crystal  symmetry  case  functional  result
Cs₂PdCuCl₆  I4/mmm  S substitutional on Cl (next to 1 Cu), site fraction 1/24  DFT (r2SCAN)  unit-cell parameter a 7.154 Å; lattice parameter c 9.980 Å; average distance from the impurity site to its closest neighbour 2.219 Å; change in average atomic volume -0.434 %
BaBePH  P3m1  -  PET-MAD-S 1.6 (machine-learned potential)  elastic stiffness c44 51.11 GPa; Poisson's ratio (Voigt–Reuss–Hill average) 0.208; vL (polycrystal) 5.283 km s⁻¹; polycrystalline transverse sound velocity 3.206 km s⁻¹; elastic Debye temperature θD 407.8 K